First-principles data

| Compound | System | Functional | Result |
|---|---|---|---|
| gaseous B2Br4 | name: diboron tetrabromide | ωB97M-V//ωB97X-D3(BJ) | B 2p character of the added electron's orbital in the geometry-optimised anion 50 %; Br 4p character of the added electron's orbital in the geometry-optimised anion 30 %; fraction of the relaxed anion's excess-electron orbital outside the occupied free-atom shells 19 %; RMS radius of the excess-electron orbital in the relaxed anion 2.0 Å |
| gaseous B(CH2tBu)Cl2 | name: dichloro(neopentyl)borane | ωB97M-V//ωB97X-D3(BJ) | B 2p character of the added electron's orbital in the geometry-optimised anion 45 %; Cl 3p character of the added electron's orbital in the geometry-optimised anion 17 %; B 2s character of the added electron's orbital in the geometry-optimised anion 12 %; H 1s character of the added electron's orbital in the geometry-optimised anion 6 %; fraction of the relaxed anion's excess-electron orbital outside the occupied free-atom shells 16 %; RMS radius of the excess-electron orbital in the relaxed anion 1.9 Å |